DFT results

PBEsol run on TiMoCN in #123, in the TiZrCN lattice finished: wavenumber of the lowest-lying optical phonon at the Brillouin zone centre (negative if imaginary) = 116.5 cm⁻¹
PET-OMat-S (machine-learned potential) run on Cu₂ZnHfS₄ in #82 finished: wavenumber of the lowest-lying optical phonon at the Brillouin zone centre (negative if imaginary) = 64.04 cm⁻¹
SevenNet-l3i5 (machine-learned potential) run on WCo₂Zn in #123 (remark: doubtful: it relaxed to a cell whose proportions differ from the given one's by over 8%) finished: wavenumber of the lowest-lying optical phonon at the Brillouin zone centre (negative if imaginary) = 94.53 cm⁻¹
PBEsol run on CrFe₂Pt in #119 (remark: doubtful) finished: wavenumber of the lowest-lying optical phonon at the Brillouin zone centre (negative if imaginary) = 153.2 cm⁻¹
HSE06 run on CrTl in #227 finished: wavenumber of the lowest-lying optical phonon at the Brillouin zone centre (negative if imaginary) = 78.63 cm⁻¹
PET-OMat-S (machine-learned potential) run on LaY5Sb6 in C2/m finished: wavenumber of the lowest-lying optical phonon at the Brillouin zone centre (negative if imaginary) = 64.98 cm⁻¹
SevenNet-l3i5+D3(BJ) (machine-learned potential) run on Ag4SF2 in I4/mmm finished: wavenumber of the lowest-lying optical phonon at the Brillouin zone centre (negative if imaginary) = -65.08 cm⁻¹
HSE06 run on SrMoSe3 in Pm-3m finished: wavenumber of the lowest-lying optical phonon at the Brillouin zone centre (negative if imaginary) = -63.27 cm⁻¹
PBEsol run on Hf₅MoIr₄ in #123 finished: wavenumber of the lowest-lying optical phonon at the Brillouin zone centre (negative if imaginary) = 41.87 cm⁻¹
PBEsol run on CaCu2Ga in R-3m finished: wavenumber of the lowest-lying optical phonon at the Brillouin zone centre (negative if imaginary) = 79.56 cm⁻¹
r2SCAN run on Li₂InBiBr₆ in #148 finished: wavenumber of the lowest-lying optical phonon at the Brillouin zone centre (negative if imaginary) = 36.93 cm⁻¹
PET-OMAD-S (machine-learned potential) run on InAl2P2Sb in Imm2 finished: wavenumber of the lowest-lying optical phonon at the Brillouin zone centre (negative if imaginary) = 56.57 cm⁻¹
PET-OMAD-S+D3(BJ) (machine-learned potential) run on GaAl₅P₄N₂ in #8 finished: wavenumber of the lowest-lying optical phonon at the Brillouin zone centre (negative if imaginary) = 84.00 cm⁻¹
CHGNet 0.3.0 (machine-learned potential) run on Ni4CoCu3O8 in R-3m finished: wavenumber of the lowest-lying optical phonon at the Brillouin zone centre (negative if imaginary) = -78.44 cm⁻¹
PET-MAD-S 1.6 (machine-learned potential) run on MgLaAgGa₂ in #119 finished: wavenumber of the lowest-lying optical phonon at the Brillouin zone centre (negative if imaginary) = 70.35 cm⁻¹
MACE-MPA-0 (machine-learned potential) run on CdZr₃S in #63 finished: wavenumber of the lowest-lying optical phonon at the Brillouin zone centre (negative if imaginary) = 61.61 cm⁻¹